| Crystal | Case | Method | Remark | Result |
|---|---|---|---|---|
| amorphous SiO2 with 4.1 OH per nm² | reaction [C2H3O2]* + Hf(OtBu)4 → OtBu* + [C2H3O2]Hf(OtBu)3 (Hf(OtBu)4 = tetrakis(tert-butoxo)hafnium) at a full inhibitor layer of acetic acid (bound by AcOH + OH* → C2H3O2* + H2O; 3.4 per nm²), 1.45 nm² cell, gas at 10 Pa | transition-state theory on optB88-vdW//r2SCAN+rVV10 | not checked against measurements; an unconfirmed saddle; one patch of a glass that a learned potential made; the slab has a lower form; with estimated vibrations | log10(k/s⁻¹) from the adsorbed state at 250 °C 2.1 |
| O(2×1)/Mo(110) with threefold-hollow adsorption at θ_O = 0.5 | C atom (in CH3O; bonded to 3 H and O) of the adsorbed product of the step MeOH → OMe* + H* (MeOH dissociates at a bond to H), coverage 0.89 per nm² | r2SCAN on r2SCAN+rVV10 geometries | the product may have lower forms | ground-state q_Bader(C) 0.41 e; Q_Bader of C (final state, incl. core-hole charge) -0.64 e; Bader electrons gained by the adsorbate upon core-hole creation (overestimates the charge transfer) 0.42 |
| low-density amorphous structure of InGaZnO4 at 5.24 grams per cubic centimetre | Zn atom (bonded to 4 O; 3.70 Å from the defect) at an O vacancy holding one H (charge -1; as H on metal; the missing O was bonded to 1 Ga and 2 Zn; nearest metals Zn at 1.6 Å, Ga at 1.7 Å, Zn at 2.1 Å, Zn at 2.8 Å and Zn at 3.7 Å) | r²SCAN | not checked against measurements; a learned potential made the glass; it may ionize in a larger cell; metals trap two of the electrons, and in HSE06 such forms are almost never as stable as charge +1; without the cell's charged background, about 0.2 eV higher per unit of positive charge; with the core hole its sign may differ | initial-state Zn 1s core-level shift (CLS) from the mean Zn binding energy in the defect-free film 0.17 eV; initial-state contribution to the Zn 1s binding energy shift, referenced to the same atom with no defect present 0.04 eV |
| Si adatom on Ru(0001) already carrying 11.8 F atoms/nm² | 1.02 nm² cell | rev-vdW-DF2 | - | shortest Si–Ru bond length between adsorbate and surface 2.43 Å |